ordered GaTe$_{0.5}$Se$_{0.5}$ (Cm), two-dimensional structure, 1 layer
functional: DFT (LDA)
remark: doubtful
EA: 3.85 eV

ordered Mg$_{0.5}$Cd$_{0.5}$Te(11$\bar{2}$0) slab (P3m1), 4.5 Å film
functional: DFT-PBE
EA: 2.75 eV